Rh$_5$Nb, slab model of the (100) surface, ~8 Å thick, outermost Nb replaced by Mo | rev-vdW-DF2 | density of states within about 0.2 eV of the Fermi energy 1.397 states/eV per atom
(10$\bar{1}$0)-oriented Au$_3$Mg$_4$As surface (R$\bar{3}$m, no. 166), 6.7 Å thick film | MS-B86bl (remark: doubtful) | density of states within about 0.2 eV of the Fermi energy 0.273 states/eV per atom
Ni8Sb (I4/mmm), (101) surface, 12.9 Å film | HSE12s | density of states within about 0.2 eV of the Fermi energy 0.219 states/eV per atom | spin polarization near E$_F$ -5.20 % | max. atomic spin moment m$_s$ 0.979 μB
(110)-oriented Ge$_2$C surface (I4$_1$/amd, no. 141), 14.7 Å thick film | rMS-RPBEl | density of states within about 0.2 eV of the Fermi energy 0.215 states/eV per atom
Hf2Ti2Se5Te3 (Pm), sheet, 2 layers | r2SCAN+D3(BJ) | density of states within about 0.2 eV of the Fermi energy 0.258 states/eV per atom
(100)-oriented α-IrV surface, 8.6 Å thick film | DFT-r2SCAN | density of states within about 0.2 eV of the Fermi energy 1.109 states/eV per atom
(0001)-oriented Mo$_2$TaTi$_2$ surface (R$\bar{3}$m, no. 166), 9.2 Å thick film | SCAN+rVV10 | density of states within about 0.2 eV of the Fermi energy 1.232 states/eV per atom
(0001)-oriented SnAg$_3$ surface (P6$_3$/mmc, no. 194), 9.5 Å thick film | rev-vdW-DF2 | density of states within about 0.2 eV of the Fermi energy 0.262 states/eV per atom